When a surface Zn atom (bonded to 3 O, and to N of the adsorbate; level with the adsorbate-free surface's top heavy atom; one of 2 alike) beside the adsorbed product of the step Zr(NMe2)4 → Zr(NMe2)3* + NMe2* on clean wurtzite ZnO(101̄0) (coverage 0.75 per nm²) is calculated with HSE06 ΔSCF on r²SCAN+rVV10 geometries (remark: its lab check passed, but had no case like this; its calibration, in a metal, may not carry over; the product may have lower forms), the EB(Zn 2p3/2) (adsorbate-free surface E_vac = 0, calibrated to one experimental line) is 1026.73 eV.